Simulation summary

Task: estimate the HSE result for the rubidium manganese bromide Rb₂MnBr₄ (I4/mmm) (remark: not the ground state).
Answer: E_f -1.70 eV/atom